First-principles data

When a van der Waals heterostructure of monolayer SnS₂ on polar monolayer Ga₂Se₃ (α-In₂Se₃ structure) (1×1 top layer, 1×1 polar bottom layer strained to fit, its intrinsic dipole pointing to SnS₂ above its fourfold side) is calculated with rev-vdW-DF2 (remark: not checked against measurements; rough, as the gap is nearly or fully closed), the step in the planar-averaged electrostatic potential, upper vacuum minus lower is 0.408 V.